First-principles data

Task: estimate the transition-state theory on r²SCAN+rVV10 result for the etch step (*O)3SiF + HBr(g) → (*O)2SiBrF + *OH (HBr breaking the Si-O back bond) on (101) surface of α-cristobalite SiO2 with a single-silanol density of 4.9 nm⁻² (1.63 nm² cell) (remark: this method missed its lab check on barriers).
Answer: log10 of the elementary-step rate per free surface site in s⁻¹ from the gas at p = 1 Torr and T = 25 °C -17.4, log10 of the elementary-step rate per free surface site in s⁻¹ from the gas at p = 1 Torr and T = 250 °C -9.1, log10 of the elementary-step rate per free surface site in s⁻¹ from the gas at p = 1 Torr and T = 600 °C -4.5, log₁₀ of the surface reaction rate constant k (s⁻¹) from the adsorbed state at 25 °C -11.9, log₁₀ of the surface reaction rate constant k (s⁻¹) from the adsorbed state at 250 °C -1.7 and log₁₀ of the surface reaction rate constant k (s⁻¹) from the adsorbed state at 600 °C 3.7

Task: estimate the transition-state theory on HSE06-D3(BJ)//r²SCAN+rVV10 result for the etch step (*Si)2(*SiBr)SiBr + HBr(g) → (*Si)2SiBr2 + *SiHBr (HBr breaking the Si-Si dimer bond) on Si(100)-(2×1), with one Br on each dimer atom (1.18 nm² cell) (remark: r2SCAN+rVV10 missed its lab check on barriers).
Answer: log10 of the gas-surface reaction rate per open site in s⁻¹ at 1 Torr and 25 °C, gas phase as the initial state -28.0, log10 of the gas-surface reaction rate per open site in s⁻¹ at 1 Torr and 250 °C, gas phase as the initial state -14.9, log10 of the gas-surface reaction rate per open site in s⁻¹ at 1 Torr and 600 °C, gas phase as the initial state -7.8, log10 k (k in s⁻¹) at 25 °C, starting from the adsorbed state -22.6 and log10 k (k in s⁻¹) at 250 °C, starting from the adsorbed state -8.2

Task: estimate the transition-state theory on HSE06-D3(BJ)//r²SCAN+rVV10 with a ωB97M-V cluster correction result for the reaction Si3H8(g) → Si2H5* + SiH3* (dissociative adsorption) at two bonded surface atoms (bare Ge and bare Ge) on otherwise H-covered Ge(110) (1.36 nm² cell) (remark: r2SCAN+rVV10 missed its lab check on barriers).
Answer: common logarithm of the barrier-crossing frequency per free site, in s⁻¹, from the gas at 1 Torr and 300 °C -2.8, common logarithm of the barrier-crossing frequency per free site, in s⁻¹, from the gas at 1 Torr and 400 °C -2.4, common logarithm of the barrier-crossing frequency per free site, in s⁻¹, from the gas at 1 Torr and 500 °C -2.0, log10 k (s⁻¹) for barrier crossing from the adsorbed state, 300 °C 3.6, log10 k (s⁻¹) for barrier crossing from the adsorbed state, 400 °C 4.8 and log10 k (s⁻¹) for barrier crossing from the adsorbed state, 500 °C 5.7

Q: What does transition-state theory on RPBE//r²SCAN+rVV10 give for the reaction SiH2Cl2(g) → SiHCl2* + H* (dissociative adsorption; SiHCl2 goes to the Sn atom and H to the Ge atom) at neighbouring atoms of two dimers in one row (bare Ge and bare Sn) on clean Ge(001)-2×1 (2.56 nm² cell) (remark: r2SCAN+rVV10 missed its lab check on barriers)?
A: The common logarithm of the barrier-crossing frequency per free site, in s⁻¹, from the gas at 1 Torr and 300 °C is -6.5, the common logarithm of the barrier-crossing frequency per free site, in s⁻¹, from the gas at 1 Torr and 400 °C is -5.4 and the common logarithm of the barrier-crossing frequency per free site, in s⁻¹, from the gas at 1 Torr and 500 °C is -4.5.

Q: What does transition-state theory on rev-vdW-DF2//r²SCAN+rVV10 give for the etch step *Ti + *NH2 + HBr(g) → *Ti-Br + NH3(g) (HBr turning NH2 into NH3; once the site has reacted with 2 HBr) on bare TiN(100) (1.16 nm² cell) (remark: not checked against measurements; a barrierless path may exist)?
A: The log10 of the gas-surface reaction rate per open site in s⁻¹ at 1 Torr and 600 °C, gas phase as the initial state is 4.5, the log10 of the rate constant in reciprocal seconds for surmounting the barrier from the start of the path, at 25 °C is 4.4, the log10 of the rate constant in reciprocal seconds for surmounting the barrier from the start of the path, at 250 °C is 8.1 and the log10 of the rate constant in reciprocal seconds for surmounting the barrier from the start of the path, at 600 °C is 10.0.

Task: estimate the transition-state theory on RPBE//r²SCAN+rVV10 result for the reaction O-GaMe2* + N2O → O-GaMe(OMe)* + N2 (oxidant's insertion; following O-H* + GaMe3 → O-GaMe2* + CH4; the grafted Ga is bonded to one O and one OH of the surface) on OH-terminated β-Ga2O3(010) with 5.8 terminal OH/nm² plus 5.8 bridging OH/nm² (1.37 nm² cell) (remark: not checked against measurements).
Answer: common logarithm of the barrier-crossing frequency per free site, in s⁻¹, from the gas at 1 Torr and 100 °C -28.2, common logarithm of the barrier-crossing frequency per free site, in s⁻¹, from the gas at 1 Torr and 200 °C -21.5, common logarithm of the barrier-crossing frequency per free site, in s⁻¹, from the gas at 1 Torr and 300 °C -17.2 and common logarithm of the barrier-crossing frequency per free site, in s⁻¹, from the gas at 1 Torr and 400 °C -14.1

Task: estimate the transition-state theory on RPBE//r²SCAN+rVV10 result for the etch step CHF3(g) → CHF2 (on 1 Mg and 1 O) + F (on 1 Mg) (CHF3 breaking its C-F bond) on bare (100) surface of MgO (1.41 nm² cell) (remark: not checked against measurements).
Answer: log10 of the elementary-step rate per free surface site in s⁻¹ from the gas at p = 1 Torr and T = 25 °C -44.2, log10 of the elementary-step rate per free surface site in s⁻¹ from the gas at p = 1 Torr and T = 250 °C -24.4 and log10 of the elementary-step rate per free surface site in s⁻¹ from the gas at p = 1 Torr and T = 600 °C -13.6

Q: What does transition-state theory on r²SCAN+rVV10 give for the reaction C2H4(g) → C2H4* (addition to dangling bonds; one C atom bonds to each site) at the two atoms of one dimer (bare Ge and bare Ge) on clean Si(001)-(2×1) surface (2.36 nm² cell) (remark: this method missed its lab check on barriers)?
A: The common logarithm of the barrier-crossing frequency per free site, in s⁻¹, from the gas at 1 Torr and 600 °C is 4.3, the common logarithm of the barrier-crossing frequency per free site, in s⁻¹, from the gas at 1 Torr and 800 °C is 3.9, the common logarithm of the barrier-crossing frequency per free site, in s⁻¹, from the gas at 1 Torr and 1000 °C is 3.6, the log10 k (s⁻¹) for barrier crossing from the adsorbed state, 400 °C is 10.1, the log10 k (s⁻¹) for barrier crossing from the adsorbed state, 600 °C is 10.6 and the log10 k (s⁻¹) for barrier crossing from the adsorbed state, 800 °C is 10.9.

Task: estimate the transition-state theory on HSE06-D3(BJ)//r²SCAN+rVV10 result for the reaction CH4(g) + H* → CH3* + H2(g) (exchange with a surface group; the two bonds swap partners) at a surface Si atom at a step's edge on H-covered (000-1) surface of the 4H polytype of SiC, with bilayer steps (2.62 nm² cell) (remark: not checked against measurements).
Answer: common logarithm of the barrier-crossing frequency per free site, in s⁻¹, from the gas at 1 Torr and 1100 °C -8.6, common logarithm of the barrier-crossing frequency per free site, in s⁻¹, from the gas at 1 Torr and 1350 °C -6.6 and common logarithm of the barrier-crossing frequency per free site, in s⁻¹, from the gas at 1 Torr and 1600 °C -5.1

Q: What does transition-state theory on rev-vdW-DF2//r²SCAN+rVV10 give for the reaction O-Hf(C5H5)(NMe2)2* + H2O → O-Hf(C5H5)(NMe2)(OH)* + HNMe2 (co-reactant's ligand exchange; following O-H* + HfCp(NMe2)3 → O-Hf(C5H5)(NMe2)2* + HNMe2; the grafted Hf is bonded to two O and one OH of the surface) on monoclinic HfO2(001) with a bridging hydroxyl coverage of 7.6 OH/nm² (1.06 nm² cell) (remark: r2SCAN+rVV10 missed its lab check on barriers; a higher saddle may lie on the way; the barrier may be largely the molecule's release from another site)?
A: The common logarithm of the barrier-crossing frequency per free site, in s⁻¹, from the gas at 1 Torr and 100 °C is -0.1, the common logarithm of the barrier-crossing frequency per free site, in s⁻¹, from the gas at 1 Torr and 200 °C is 0.3, the common logarithm of the barrier-crossing frequency per free site, in s⁻¹, from the gas at 1 Torr and 300 °C is 0.5, the common logarithm of the barrier-crossing frequency per free site, in s⁻¹, from the gas at 1 Torr and 400 °C is 0.7, the log10 k (s⁻¹) for barrier crossing from the adsorbed state, 100 °C is 0.9 and the log10 k (s⁻¹) for barrier crossing from the adsorbed state, 200 °C is 3.3.

Q: What does transition-state theory on r²SCAN+rVV10 give for the reaction SiH3CH3(g) → SiH2CH3* + H* (dissociative adsorption) at the two atoms of one dimer (bare Si and bare Si) on adsorbate-free Si(001)-(2×1) with one Ga atom immediately below the reaction site (2.36 nm² cell) (remark: this method missed its lab check on barriers)?
A: The common logarithm of the barrier-crossing frequency per free site, in s⁻¹, from the gas at 1 Torr and 400 °C is 3.1, the common logarithm of the barrier-crossing frequency per free site, in s⁻¹, from the gas at 1 Torr and 600 °C is 2.8, the common logarithm of the barrier-crossing frequency per free site, in s⁻¹, from the gas at 1 Torr and 800 °C is 2.7, the common logarithm of the barrier-crossing frequency per free site, in s⁻¹, from the gas at 1 Torr and 1000 °C is 2.6, the log10 k (s⁻¹) for barrier crossing from the adsorbed state, 400 °C is 9.7 and the log10 k (s⁻¹) for barrier crossing from the adsorbed state, 600 °C is 10.3.

Task: estimate the transition-state theory on RPBE//r²SCAN+rVV10 result for the etch step (*N)2(*NH)SiCl + HF(g) → (*N)2SiClF···*NH2 (HF adding across the Si-N back bond (to *NH)) on (0001)-oriented β-Si3N4 covered by NH2 and NH species at respective areal densities of 6.0 and 6.0 per nm² (1.50 nm² cell) (remark: r2SCAN+rVV10 missed its lab check on barriers).
Answer: log10 of the elementary-step rate per free surface site in s⁻¹ from the gas at p = 1 Torr and T = 250 °C -11.6, log10 of the elementary-step rate per free surface site in s⁻¹ from the gas at p = 1 Torr and T = 600 °C -6.0, log₁₀ of the surface reaction rate constant k (s⁻¹) from the adsorbed state at 25 °C -18.9, log₁₀ of the surface reaction rate constant k (s⁻¹) from the adsorbed state at 250 °C -5.5 and log₁₀ of the surface reaction rate constant k (s⁻¹) from the adsorbed state at 600 °C 1.7

Q: What does transition-state theory on HSE06-D3(BJ)//r²SCAN+rVV10 give for the reaction O-H* + InCp → O-In* + CpH (first ligand exchange) on hydroxylated bixbyite In2O3(111), OH_br density = 3.4 nm⁻² (br = bridging) (1.78 nm² cell) (remark: r2SCAN+rVV10 missed its lab check on barriers; a higher saddle may lie on the way; a lower path may exist)?
A: The common logarithm of the barrier-crossing frequency per free site, in s⁻¹, from the gas at 1 Torr and 300 °C is 1.6 and the common logarithm of the barrier-crossing frequency per free site, in s⁻¹, from the gas at 1 Torr and 400 °C is 1.6.

Q: What does transition-state theory on rev-vdW-DF2//r²SCAN+rVV10 give for the ligand transfer F* + SiHCl(CH3)2 → H* + SiFCl(CH3)2, which hands H to a top Al atom (originally bonded to 2 O and 2 F) on F-covered amorphous Al2O3 (7.2 F atoms/nm²) (1.11 nm² cell) (remark: r2SCAN+rVV10 missed its lab check on barriers; one patch of a glass that a learned potential made; the barrier may be largely the molecule's release from another site; the surface is metastable, as it has a lower form)?
A: The log10 of the gas-surface reaction rate per open site in s⁻¹ at 1 Torr and 150 °C, gas phase as the initial state is -5.5, the log10 of the gas-surface reaction rate per open site in s⁻¹ at 1 Torr and 250 °C, gas phase as the initial state is -4.4, the log10 of the gas-surface reaction rate per open site in s⁻¹ at 1 Torr and 350 °C, gas phase as the initial state is -3.7, the log10 k (k in s⁻¹) at 150 °C, starting from the adsorbed state is -1.4, the log10 k (k in s⁻¹) at 250 °C, starting from the adsorbed state is 1.2 and the log10 k (k in s⁻¹) at 350 °C, starting from the adsorbed state is 3.0.

Task: estimate the transition-state theory on r²SCAN+rVV10 result for the etch step Cl2(g) → Cl (held as an anion, near the surface but with no covalent bond to it) + Cl (on 1 S) (Cl2 breaking its Cl-Cl bond) on monolayer MoS2 (1.40 nm² cell) (remark: not checked against measurements; a lower path may exist).
Answer: log10 of the gas-surface reaction rate per open site in s⁻¹ at 1 Torr and 25 °C, gas phase as the initial state -16.5, log10 of the gas-surface reaction rate per open site in s⁻¹ at 1 Torr and 250 °C, gas phase as the initial state -8.3, log10 of the gas-surface reaction rate per open site in s⁻¹ at 1 Torr and 600 °C, gas phase as the initial state -3.8, log10 k (k in s⁻¹) at 25 °C, starting from the adsorbed state -10.5, log10 k (k in s⁻¹) at 250 °C, starting from the adsorbed state -0.7 and log10 k (k in s⁻¹) at 600 °C, starting from the adsorbed state 4.4